Simulation summary

| formula | symmetry | theory | result |
|---|---|---|---|
| tetragonal LaIrGa₃ | No. 107 | GGA-PBEsol | density of states within about 0.2 eV of the Fermi level 0.568 states/eV per atom; shear modulus (Hill average) 31.38 GPa; Young's modulus (Hill average) 85.20 GPa; elastic constant C11 135.8 GPa; elastic constant C12 64.46 GPa; elastic constant C13 87.53 GPa |
| monoclinic Ta₃Ag₂Au | No. 12 | PET-OMat-S (machine-learned potential) | energy of formation 0.22 eV per atom |